Compound, Symmetry, System, experiment, Theory, Remark, Formation energy [eV/atom]
molybdenum monocarbide, P63/mmc, -, MoC (phase not stated): formation enthalpy = -28.5 kJ/mol (298.15 K), MACE-MPA-0 (machine-learned potential), -, -0.02
lutetium tantalate, Cmmm, -, -, SevenNet-0 (machine-learned potential), -, -3.26
RePtNiGa, F-43m, -, -, MACE-MPA-0 (machine-learned potential), not the ground state, 0.13
Hf4WSi5, R-3m, -, -, PET-MAD-S 1.6 (machine-learned potential), -, -0.38
WMoN2, P3m1, "6% unlike-species pairs, P3m1 ordering", -, rev-vdW-DF2, -, -0.50
Fe5Mn3, Im-3m, -, -, SCAN, doubtful: it includes the strain energy of another functional's geometry, 0.22
Li4MnO4, Cmcm, -, -, PBE+U, -, -2.05
HfPdNi2Ge2, P4mm, -, -, PBE, doubtful: it includes the strain energy of another functional's geometry, -0.41
Sn2SSe, Amm2, -, -, LDA, -, -0.54
ScIn2Al2N5, C2/m, -, -, PET-OMat-S (machine-learned potential), -, -0.65
Ge2TeSe, P4/mmm, -, -, rev-vdW-DF2, -, -0.13
AuSn, R-3m, -, "AuSn (hexagonal, P63/mmc): formation enthalpy = -30.5 kJ/mol, or -0.158 eV/atom (298 K)", r2SCAN, -, -0.11
Pb2BiNbO6, Pmm2, -, -, r2SCAN+rVV10, -, -1.81
SnSi4Ge5, Cm, -, -, PET-OMat-S (machine-learned potential), -, 0.05
Hf2CN, P4/mmm, -, -, PET-OMat-S (machine-learned potential), -, -1.47
ZrSnO4, -, two-dimensional structure, -, PBE, -, -2.29